| Crystal | Symmetry | Functional | Atomic volume [A^3/atom] |
|---|---|---|---|
| Ti₂NbMoAl₁₂ | P4/mmm | DFT (PBEsol) | 15.4 |